* TaIr₃ (R3̄m), Nb_Ta defect (site 1 of 2), site fraction 1/12: v2-sregTM density of states N(E) averaged over approximately EF ± 0.4 eV 0.401 states/eV per atom